Computed values

Crystal  Space group  Functional  Result
PdPtAgBi  F-43m  r²SCAN  imaginary part of the dielectric constant due to interband transitions at 3 eV 21; imaginary part of the dielectric constant due to interband transitions at 5 eV 6.3
Y2Ag7Al3  P2/m  r²SCAN  imaginary part of the dielectric constant due to interband transitions at 0.5 eV 108; imaginary part of the dielectric constant due to interband transitions at 0.75 eV 54; imaginary part of the dielectric constant due to interband transitions at 1 eV 26; imaginary part of the dielectric constant due to interband transitions at 1.25 eV 17; imaginary part of the dielectric constant due to interband transitions at 1.5 eV 14; imaginary part of the dielectric constant due to interband transitions at 2 eV 9.3
YZrPt6  P4/mmm  r²SCAN  imaginary part of the dielectric constant due to interband transitions at 0.5 eV 10; imaginary part of the dielectric constant due to interband transitions at 0.75 eV 11; imaginary part of the dielectric constant due to interband transitions at 1 eV 8.5; imaginary part of the dielectric constant due to interband transitions at 1.25 eV 17; imaginary part of the dielectric constant due to interband transitions at 1.5 eV 16; imaginary part of the dielectric constant due to interband transitions at 2 eV 37
La4AgGa2  R-3m  r²SCAN  imaginary part of the dielectric constant due to interband transitions at 3 eV 11; imaginary part of the dielectric constant due to interband transitions at 5 eV 6.4
Hf4In2BN  P-3m1  r²SCAN  imaginary part of the dielectric constant due to interband transitions at 0.5 eV 32; imaginary part of the dielectric constant due to interband transitions at 0.75 eV 27; imaginary part of the dielectric constant due to interband transitions at 1 eV 23; imaginary part of the dielectric constant due to interband transitions at 1.25 eV 27; imaginary part of the dielectric constant due to interband transitions at 1.5 eV 27; imaginary part of the dielectric constant due to interband transitions at 2 eV 19
CeB2C  R-3m  r²SCAN  imaginary part of the dielectric constant due to interband transitions at 3 eV 8.7; imaginary part of the dielectric constant due to interband transitions at 5 eV 8.4
IrB3  P-6m2  r²SCAN  imaginary part of the dielectric constant due to interband transitions at 3 eV 5.2; imaginary part of the dielectric constant due to interband transitions at 5 eV 12
NbNiIrAl  I-4m2  r²SCAN  imaginary part of the dielectric constant due to interband transitions at 0.5 eV 16; imaginary part of the dielectric constant due to interband transitions at 0.75 eV 18; imaginary part of the dielectric constant due to interband transitions at 1 eV 26; imaginary part of the dielectric constant due to interband transitions at 1.25 eV 33; imaginary part of the dielectric constant due to interband transitions at 1.5 eV 32; imaginary part of the dielectric constant due to interband transitions at 2 eV 29